{"compound": "HfNb2TiO8", "space_group": "Pmm2, orthorhombic", "system": "neutral niobium monovacancy (site 2 of 2), supercell size: 24 atoms, reference: pure elements", "method": "PET-MAD-S 1.6 (machine-learned potential)", "defect formation enthalpy ΔHf [eV]": 4.80}
{"compound": "Ag2HgBr4", "space_group": "I-42m, tetragonal", "system": "neutral silver monovacancy, supercell size: 35 atoms, reference: pure elements", "method": "DFT (PBEsol)", "defect formation enthalpy ΔHf [eV]": 0.84}
{"compound": "SrMg2Ag4 (100)", "space_group": "I4/mmm, tetragonal", "system": "14.3 Å slab", "method": "r2SCAN meta-GGA", "surface energy per unit area [J/m2]": 0.97}
{"compound": "BaSrPt", "space_group": "P3m1, trigonal", "method": "DFT (PBEsol)", "formation energy [eV/atom]": -0.58}